Simulation summary

With PET-OMat-S+D3(BJ) (machine-learned potential), we obtain for defect chalcopyrite CdGa2Se4 (-3% biaxial strain in the (001) plane, other dimensions held) an E_strain of 12.19 meV per atom and a mean biaxial stress (tension positive) of -2.728 GPa.
With DFT-LDA, we obtain for In6TeSe2S3 (Cm) (-3.6% uniaxial strain along [100]) (remark: doubtful: it includes the strain energy of another functional's geometry) an E_strain of 1.474 meV per atom.
Calculations on GaBP2 (P3m1) (-1% uniaxial strain along [0001]) with revPBE yield an E_strain of 1.449 meV per atom and a tension-positive uniaxial stress of -2.766 GPa.
Calculations on VTaC2 (R-3m) (+2.25% uniaxial strain along [0001]) with PET-OMat-S (machine-learned potential) yield an E_strain of 6.215 meV per atom and a tension-positive uniaxial stress of 8.639 GPa.
Calculations on Co2CuAl2 (R-3m) (-3.6% biaxial strain in the (0001) plane, other dimensions held) with DFT (PBE) (remark: doubtful) yield an E_strain of 38.40 meV per atom and a mean biaxial stress (tension positive) of -13.29 GPa.
Calculations on a two-dimensional crystal of MoSeTe (+2.4% biaxial strain in its plane) with DFT (PBEsol) yield an E_strain of 13.84 meV per atom and an average in-plane stress (tensile positive) of 2.753 N/m.
Calculations on TiSiC2 (R3m) (+1.6% uniaxial strain along [0001]) with r2SCAN+D3(BJ)-ATM yield an E_strain of 3.207 meV per atom and a tension-positive uniaxial stress of 5.529 GPa.
Calculations on Sn2GeSi3N8 (C2) (+1.6% biaxial strain in the (001) plane) with DFT (PBE) yield an E_strain of 7.015 meV per atom and a mean biaxial stress (tension positive) of 6.010 GPa.